- TiNb$_3$O$_6$ (10$\bar{1}$1) in R$\bar{3}$: r2SCAN+U surface energy 0.92 J/m2
- SrMg$_2$P$_2$ in P$\bar{3}$m1: ensemble Monte Carlo (on r2SCAN's valleys corrected by HSE06) (remark: still rising where the simulation ends) maximum drift velocity of electrons 1.409 10⁷ cm/s
- LaAgTe$_2$ (011) in P2$_1$/c: r2SCAN surface energy 0.39 J/m2
- La$_4$Re$_6$O$_{19}$ in I23: r2SCAN+DMFT at 600 K (remark: with mostly assumed scattering) paramagnet's electronic thermal conductivity at 600 K by DMFT 2.6 W/(m K), paramagnet's power factor at 600 K by DMFT 0.0 μW/(cm K²)
- potassium monogermanide (KGe) in I4$_1$/acd: phonons at Γ and the response to a field (r2SCAN) static permittivity, as AMSET was given it 11.3, polar phonon's effective energy 15 meV
- Fe$_2$Ga$_3$Ge in Fd$\bar{3}$m: r2SCAN volume 14.0 Å³/atom
- ZnInAsSe in R3m: HSE06+D3 computed band gap 1.11 eV
- AgInGeSe4 in I-4: r2SCAN+rVV10 (remark: with a line 83% as strong at 209 cm⁻¹) frequency of the strongest infrared line 264 cm⁻¹
- bismuth tellurium iodide (BiTeI) in P3m1: r2SCAN+rVV10 volume 38.4 Å³/atom
- orthorhombic bismuth tungsten oxide in Pca2$_1$: Boltzmann equation in r2SCAN share of the lattice thermal conductivity that is tunnelling between modes at 300 K by the Boltzmann equation in r2SCAN 29.95 %, ratio of the best direction's lattice thermal conductivity to the worst's at 300 K by the Boltzmann equation in r2SCAN 2.00, lattice thermal conductivity in its worst direction at 300 K by the Boltzmann equation in r2SCAN 1.21 W/(m K), mean width of the phonons, as a share of their frequency, at 300 K by the Boltzmann equation in r2SCAN 4.11 %, mean lattice thermal conductivity in r2SCAN at 300 K 1.97 W/(m K)
- Ga$_2$Al$_4$O$_9$ in C2/m, temperature: 300, grain: 1: r2SCAN lattice thermal conductivity in its best direction at 300 K by the Boltzmann equation in r2SCAN 22.27 W/(m K), mean lattice thermal conductivity with one isotope of each element at 300 K by the Boltzmann equation in r2SCAN 20.49 W/(m K), share of the heat-carrying phonons' scattering that is by four-phonon collisions at 300 K by the Boltzmann equation in r2SCAN 2.5 %, free path beyond which half of the heat is carried at 300 K by the Boltzmann equation in r2SCAN 115.5 nm, lattice thermal conductivity along a at 300 K by the Boltzmann equation in r2SCAN 17.63 W/(m K), lattice thermal conductivity along b at 300 K by the Boltzmann equation in r2SCAN 22.27 W/(m K)
- MgCu2 in P63/mmc: r2SCAN, from the optical spectrum plasma energy of the free electrons 7.09 eV
- Be$_2$TeSe in I$\bar{4}$2d, temperature: 300, mass of: Be, mass: 22.0: Boltzmann equation in the hybrid HSE06, with Be's mass set to 22 share of the lattice thermal conductivity that is tunnelling between modes at 300 K by the Boltzmann equation in HSE06, with one element's mass changed 0.00 %, share of the heat-carrying phonons' scattering that is by four-phonon collisions at 300 K by the Boltzmann equation in HSE06, with one element's mass changed 9.0 %, free path beyond which half of the heat is carried at 300 K by the Boltzmann equation in HSE06, with one element's mass changed 228.5 nm, lattice thermal conductivity along a at 300 K by the Boltzmann equation in HSE06, with one element's mass changed 43.52 W/(m K), lattice thermal conductivity along b at 300 K by the Boltzmann equation in HSE06, with one element's mass changed 43.52 W/(m K), lattice thermal conductivity along c at 300 K by the Boltzmann equation in HSE06, with one element's mass changed 43.48 W/(m K)
- Sc$_3$FeC$_4$ in Immm: r2SCAN+DMFT at 600 K with a fixed double counting resistivity's change with a tenth of the assumed scattering rate 83 %
- Sr2Sc2(B2O5)(BO3)2 in P-1, (01-1) surface: r2SCAN surface energy 0.69 J/m2
- NbVO$_5$ in P4/nmm: r2SCAN electronic permittivity by r2SCAN 5.00